First-principles data

| Crystal | System | Functional | Remark | Density of states within about 0.2 eV of the Fermi energy [states/eV per atom] |
|---|---|---|---|---|
| (111) B32 LiZn surface | 7.0 Å slab | DFT (PBE) | doubtful | 0.342 |